Calculated properties

r²SCAN gives Fe8Al2Si (space group #12) (remark: metallic, and in good metals electrons carry most of the heat) a K/G of 2.73, a P-wave velocity VP of 5.77 km s⁻¹, a S-wave velocity VS of 2.86 km s⁻¹, a mean sound velocity vm of 3.21 km s⁻¹, a characteristic Debye temperature Θ of 418 K and a lower limit of lattice thermal conductivity of 1.2 W/m-K. r²SCAN gives Pd2SnS3 (space group #164) a site-projected magnetic moment of Sn of 0.03 μB and a site-projected magnetic moment of S of 0.05 μB.